Simulation summary

[HSE] Hf2CrB6(10-10) surface in P6/mmm, No. 191, slab thickness = 18.4 Å: magnetic moment = 0.24 μB per atom